Formula  Symmetry  Case  Method  Remark  Isotropic HFCC for ¹³C [MHz]  Axial component b of the carbon-13 hyperfine tensor (A∥ = a + 2b) [MHz]  Voronoi spin population of the atom [electrons]
3C-SiC  F-43m  Cl on C's site, 3C polytype, charge +2, spin 1/2, about Td symmetry, nucleus: C with 4 Si at 1.88 to 1.89 Å, 3.27 Å from the atom with the most spin, mean of 12 alike  PBEsol on HSE06 geometries  the cell is far too small for this state  2.72  -0.03  0.003